First-principles data

PET-OMat-S (machine-learned potential) gives Al₂Ru₂Pr₂C (C2/m, monoclinic) a mean atomic volume of 19.7 Å³/atom.
r²SCAN predicts that SnZrHfSe₆ (P3m1, trigonal) has a mean atomic volume of 25.1 Å³/atom.
r²SCAN gives Al₂Co₃W (P4/mmm, tetragonal) a mean atomic volume of 11.7 Å³/atom.
PET-OMat-S (machine-learned potential) gives Sn₂Fe₃ (R3̄m, rhombohedral) a mean atomic volume of 16.2 Å³/atom.
PBEsol gives CdAu₂GeS₄ (Pmn2₁, orthorhombic) (-0.8% biaxial strain in the (100) plane) a mean atomic volume of 21.9 Å³/atom.
HSEsol predicts that Pb₆Ba (Cmcm, orthorhombic) has a mean atomic volume of 35.6 Å³/atom.
PBEsol predicts that In₂B₃P₄Sb (Cm, monoclinic) has a mean atomic volume of 17.3 Å³/atom.
r²SCAN gives ordered Ti₁.₅Zr₀.₅BiP (P3m1, trigonal) a mean atomic volume of 19.6 Å³/atom.
r²SCAN predicts that PdCo₂Os₄Mn (I4/mmm, tetragonal) (remark: doubtful: it relaxed to a cell whose proportions differ from the given one's by over 8%) has a mean atomic volume of 13.4 Å³/atom.
TM gives Ir2Pt3 (R-3m) a mean atomic volume of 14.7 Å³/atom.
r²SCAN predicts that ZnBa₂O₂Cl₂ (C2/m, monoclinic) has a mean atomic volume of 23.2 Å³/atom.
r2SCAN+SOC predicts that BiIn₂AuSe₂ (I4̄m2, tetragonal) has a mean atomic volume of 31.0 Å³/atom.